DFT results

gallium arsenide in F-43m, γ-line for a rigid shift of 1/6[11-2] on the (111) plane, glide set, electron-doped to 10×10²⁰ e⁻/cm³ / PBEsol on r2SCAN geometries (remark: not checked against measurements) / unstable stacking fault energy (relaxed only along the normal) 1279 mJ/m² / fault energy after the whole slip (relaxed only along the normal) 44.0 mJ/m²